compound	space group	system	theory	remark	result
Si(110) surface with each topmost Si atom bonded to one H atom	-	etch step (*Si)(*SiH)2Si• + XeF2(g) → (*Si)(*SiH)2SiF + XeF(g) (the dangling bond taking F from XeF2), 1.25 nm² surface cell	r2SCAN+rVV10	-	change in the cell's outward dipole (at the transition state, from the surface before the step) -0.17 e Å; Hirshfeld charge of the reacting Si atom (at the transition state) 0.04 e; Hirshfeld charge of the reacting Xe atom (at the transition state) 0.53 e; Hirshfeld charge of the reacting F atom (at the transition state) -0.26 e
decomposition of SiH<sub>3</sub>CH<sub>3</sub>* to SiH<sub>2</sub>CH<sub>3</sub>* + H* over silicon-terminated Mo<sub>3</sub>Si(110) with preadsorbed fluorine (17.7 atoms/nm²)	-	surface cell area 1.35 nm²	RPBE//rev-vdW-DF2	the surface itself rearranges; the layer rearranges into a higher form than its reference, and a lower one may exist	energy of the transition state relative to the gas-phase reactant 3.27 eV
reaction CoO(tmeda)* → CoO* + tmeda* on Co(0001)	-	tmeda: tetramethylethylenediamine	optB88-vdW//rev-vdW-DF2	this method puts whole depositions too far uphill	reaction energy (each species adsorbed separately) 1.02 eV
clean (1-102)-oriented α-Al<sub>2</sub>O<sub>3</sub> surface	-	O atom (bonded to C, and to Al of the surface) of intact adsorbed acetic acid, coverage 0.82 × 10¹⁴ cm⁻²	r2SCAN on r2SCAN+rVV10 geometries	at best metastable, as a reacted form is lower	Bader charge of O (ground state) -1.38 e; Bader charge of O (with the core hole, counting its charge) -0.77 e; adsorbate's gain of Bader electrons with the core hole (which overstates the charge transfer) 0.25
gas-phase dissociative ionization e⁻ + La(SiMe3)Cl2 → LaCl2 + SiMe3⁺ + 2 e⁻	-	-	PBE0-D3(BJ)//ωB97X-D3(BJ)	not checked against measurements	thermochemical threshold energy at 0 K 8.49 eV
Zn(C<sub>2</sub>H<sub>4</sub>)(C<sub>2</sub>H<sub>5</sub>) + NH<sub>3</sub> abstraction channel of the gas-phase Zn(C<sub>2</sub>H<sub>5</sub>)<sub>2</sub> + NH<sub>2</sub> reaction	-	-	ωB97M-V//ωB97X-D3(BJ)	-	Eckart tunneling factor at the highest transition state (100 °C) 1; Eckart tunneling factor at the highest transition state (200 °C) 1; Eckart tunneling factor at the highest transition state (300 °C) 1; Eckart tunneling factor at the highest transition state (400 °C) 1
elementary step CH<sub>3</sub>CH<sub>2</sub>OH* → CH<sub>3</sub>CHOH* + H* on the Ir(111) surface precovered by 2.5 Me-amd nm⁻²	-	1.61 nm² cell, Me-amd: N,N'-dimethylacetamidinate	r2SCAN+rVV10//rev-vdW-DF2	the same calculation in rev-vdW-DF2 missed its lab check on clean surfaces' barriers; any barrier to entering the layer is left out	energy of the transition state relative to the gas-phase reactant -0.13 eV
wurtzite GaN	P6<sub>3</sub>mc	V<sub>N</sub>-As<sub>N</sub> complex, total spin moment of 1 μB in the 0 charge state and 0 μB in the -1 charge state	HSE06 + one-dimensional multiphonon theory	such values missed their lab check badly, and real capture can be far faster	direct multiphonon capture cross-section at 300 K (electron capture at charge 0) 4.8e-16 cm²; direct multiphonon capture cross-section at 150 K (electron capture at charge 0) 6e-16 cm²; direct multiphonon capture cross-section at 450 K (electron capture at charge 0) 4e-16 cm²; direct multiphonon capture coefficient at 300 K (electron capture at charge 0) 1.2e-08 cm³/s; activation energy of the capture cross-section near 300 K (electron capture at charge 0) -0.01 eV
a-GaZnO (Ga:Zn = 5:1)	-	O atom (bonded to 3 Ga; 2.19 Å from the defect) at an O vacancy with one H 2.9 Å away (charge -1; as H on metal; the missing O was bonded to 3 Ga; the metals nearest to the vacant site are Ga at 1.6 Å, Ga at 1.6 Å, Ga at 2.1 Å, Ga at 3.4 Å and Ga at 3.4 Å)	HSE06 on r2SCAN geometries	such values missed their lab check; a learned potential made the glass; metals trap two of the electrons	quadrupole coupling C_Q of ¹⁷O 5.30 MHz
bare In0.5Ga0.5As(110)	-	etch step CH3F(g) → CH3 (on 1 As) + F (on 1 Ga) (CH3F breaking its C-F bond), 1.46 nm² cell	HSE06-D3(BJ)//r2SCAN+rVV10	its k-points omit Γ, so the gap may be too wide; the alloy is an ordered stand-in	calculated gap of the thin slab with its surface states (before the step) 1.97 eV; highest occupied level of the slab (before the step, relative to vacuum) -5.54 eV; lowest unoccupied level of the slab (before the step, relative to vacuum) -3.56 eV; calculated gap of the thin slab with its surface states (at the transition state) 1.99 eV; calculated gap of the thin slab with its surface states (with the products adsorbed) 2.00 eV
a-InGaO (In:Ga = 1:2)	-	Ga atom (with a share of the trapped electrons; neighbours O at 1.86, 1.91 and 2.28 Å; H at 1.79 Å; nearest metal Ga at 2.47 Å; 1.38 Å from the defect) at an O vacancy holding one H (charge -1; as H on metal; the missing O was bonded to 2 Ga; nearest metals Ga at 1.4 Å, Ga at 1.7 Å, Ga at 2.6 Å, In at 2.9 Å and In at 3.5 Å)	r2SCAN	not checked against measurements; a learned potential made the glass; metals trap two of the electrons, and in HSE06 such forms are almost never as stable as charge +1; without the cell's charged background, about 0.2 eV higher per unit of positive charge; with the core hole its sign may differ	initial-state Ga 1s binding-energy shift (relative to its element's mean in the defect-free film) -0.04 eV; initial-state Ga 1s binding-energy shift (relative to the same atom without the defect) 0.35 eV
Pb at the Σ9 (114)[1-10] symmetric tilt grain boundary in bcc Mo	-	one solute atom per 0.84 nm²	r2SCAN	only its sign was checked against measurements	Rice-Wang change in the work of separation per solute atom (negative if embrittling) (solute left where the cleavage finds it) -1.78 eV; change in the work of separation per area (solute left where the cleavage finds it) -0.34 J/m²
gas-phase reaction Al(CH3)3 + SiCl(OSiH3)3 → Al(CH3)2Cl + Si(CH3)(OSiH3)3	-	second reactant: a molecular model of a chloride; surface modeled: silica	transition-state theory with Eckart tunneling on ωB97M-V//ωB97X-D3(BJ)	not checked against measurements	log10 of the rate constant in cm³ molecule⁻¹ s⁻¹ (100 °C, high-pressure limit) -27.2; log10 of the rate constant in cm³ molecule⁻¹ s⁻¹ (200 °C, high-pressure limit) -24.8; log10 of the rate constant in cm³ molecule⁻¹ s⁻¹ (300 °C, high-pressure limit) -23.3; log10 of the rate constant in cm³ molecule⁻¹ s⁻¹ (400 °C, high-pressure limit) -22.1
first transition state in the aqueous cleavage of the Si-O bond of Si(OSiH3)(OH)F-OSiH3 (a cluster model of SiO2) by HF with HCl	-	3 further explicit waters, etchant at 1 mol/L, its parts already together, associative path; at this point: Si-F forms and H transfer	ωB97M-V/SMD//B3LYP-D4	-	Si-O Wiberg bond order (bond to the leaving group) 0.75; intrinsic atomic orbital charge on the central Si 1.99 e; intrinsic atomic orbital charge on the leaving O -1.01 e; Si-F Wiberg bond order (forming bond) 0.15
wurtzite AlN	P6<sub>3</sub>mc	V<sub>Al</sub>-Sc<sub>Al</sub> complex, charge -2, spin 1/2, about C1 symmetry, nucleus: Al with 4 N at 1.86 to 1.89 Å, 1.89 Å from the atom with the most spin	HSE06	-	quadrupole coupling eQVzz/h of ²⁷Al -4.51 MHz; field-gradient asymmetry η 0.89; net spin on the atom (in its Voronoi cell) 0.003 electrons; net s spin on the atom (in its PAW sphere) -0.003 electrons; net p spin on the atom (in its PAW sphere) -0.005 electrons; net d spin on the atom (in its PAW sphere) 0.005 electrons
(111) face of bare rhodium	-	ordered monolayer of the sulfonic acid C4H10O3S (R-SO3H → RSO3* + ½ H2, R = butyl)	r2SCAN+rVV10 on rev-vdW-DF2 geometries	this kind of calculation missed its lab check	packing density with the lowest energy per molecule (out of 3.22, 4.02 and 4.6) 3.22 molecules/nm²
wurtzite BeO	P63mc	C on Be's site, charge -2, C relaxed off the site, like an interstitial beside a vacancy, no free-carrier scattering, averaged over directions	PBEsol (partly with r2SCAN force constants) + T-matrix and Boltzmann transport	the same calculation in r2SCAN missed its lab check on dopants that give free carriers; the defect's scattering is probably a little low	threshold defect concentration (lowering the lattice thermal conductivity at 300 K by 10%) 4e+18 cm⁻³; threshold defect concentration (lowering the lattice thermal conductivity at 300 K by 50%) 4.5e+19 cm⁻³
monoclinic ZrO<sub>2</sub>	P2<sub>1</sub>/c	Ba<sub>Zr</sub>, total spin moment of 1 μB in the -1 charge state and 0 μB in the -2 charge state	HSE06	one charge is never the lowest (negative U); the host also self-traps holes; such energies were too low in their lab check	vertical emission energy if radiative (hole capture at charge -2) 0.25 eV; vertical photoionization energy (hole release from charge -1) 3.10 eV
α-cristobalite SiO<sub>2</sub>(101) surface with 4.9 single silanol groups per nm²	-	band of the antisymmetric C-H stretch of CH3 bonded to Hf (2 modes per cell) at the reacting site after the step O-H* + Hf(MeCp)2Me(OMe) → O-Hf(MeCp)2Me* + MeOH, cell area 1.6 nm²	r2SCAN+rVV10	such values missed their lab check in r2SCAN+rVV10; the product may have lower forms	harmonic wavenumber (intensity-weighted mean) 3074 cm-1; anharmonic wavenumber (Morse estimate) 2944 cm-1; harmonic wavenumber with D in place of H 2274 cm-1
hexagonal MoP (molybdenum phosphide)	P-6m2	Rh impurity, Δμ<sub>i</sub> ≤ 0 and vacancy E<sub>f</sub> ≥ 0 as the only bounds on the rich limits, no limits from other compounds	RPBE on r2SCAN geometries	the same calculation in r2SCAN missed its lab check	equilibrium activation energy of diffusion by Mo vacancies, from its most stable site (Mo-rich) 5.51 eV; equilibrium activation energy of diffusion by Mo vacancies, from its most stable site (P-rich) 4.25 eV
free-standing (011) slab of polar orthorhombic (Pca21) Hf<sub>0.5</sub>Zr<sub>0.5</sub>O<sub>2</sub> with 8 cation layers	-	clean slab, c as the polar axis, Hf layers alternating with Zr layers	r2SCAN on r2SCAN+rVV10 geometries	not checked against measurements	energy of the crystal that it was cut from relative to the bulk monoclinic (P21/c) phase 54.6 meV per cation
As• defect bonded to one each of Al, Ga and In near the Al<sub>2</sub>O<sub>3</sub>/In<sub>0.5</sub>Ga<sub>0.5</sub>As(001) (As-terminated) interface	-	1.0 Å into the In0.5Ga0.5As from interface 2, the lower As-terminated (001) face of In0.5Ga0.5As against Al2O3, total charge 0, reaction: As-H → bare As + H on a nearby anion	HSE06	one path at one site in one model; may include a change elsewhere in the stack; not checked against measurements	reaction energy (final less initial state) 0.36 eV
surface reaction AlBr<sub>2</sub>I* → AlBrI* + Br* on aluminum-terminated D023-ZrAl<sub>3</sub>(110)	-	-	r2SCAN+rVV10//rev-vdW-DF2	the same calculation in rev-vdW-DF2 missed its lab check	activation barrier from the adsorbed reactant 0.04 eV; energy of the transition state relative to the gas-phase reactant -2.53 eV
8-formula-unit BaZrO<sub>3</sub> perovskite supercell with 1 Sc substituted for Zr and 1 F for O	-	most stable of the arrangements considered, mechanically free, symmetry Pm, pseudocubic a, b, c from shortest to longest	LDA	the same calculation in PBEsol on the r2SCAN+rVV10 structure missed its lab check	optical permittivity along a 4.83; optical permittivity along b 4.74; optical permittivity along c 4.89